First-principles data

According to r2SCAN+rVV10, MoTcBr₇ [#2] has a density of 4.92 g cm⁻³, a signed distance to the hull of all other phases (positive above) of 4 meV atom⁻¹ and an atomization energy per atom of 3.21 eV/atom.